low-density a-InGaZnO4 model with ρ = 5.53 g·cm⁻³, Ga atom (with a share of the trapped electrons; neighbours O at 1.87, 1.91, 2.09 and 2.10 Å; nearest metal Zn at 2.50 Å; 1.81 Å from the defect) at an O vacancy (charge 0; the missing O was bonded to 1 Ga and 3 Zn; nearest metals Zn at 1.7 Å, Ga at 1.8 Å, Zn at 2.2 Å, Zn at 3.3 Å and Zn at 3.5 Å) by HSE06 on r2SCAN geometries (remark: such values missed their lab check; a learned potential made the glass; the sign means little, as η is near 1) → ⁷¹Ga C_Q 15.1 MHz, asymmetry parameter η of the electric field gradient tensor 0.95